Within rev-vdW-DF2, SiFN(CH3)2* → SiN(CH3)2* + F* on the Si/Ti-terminated C54-TiSi2(131) surface (lattice parameters a < b < c) is found to have a Si-F distance in the transition state (breaking bond) of 2.20 Å, a magnitude of the transition state's imaginary frequency (rigid slab) of 143 cm-1, a net Bader charge on the adsorbate in the transition state of -0.70 e and a zero-point correction to the forward barrier of -0.01 eV.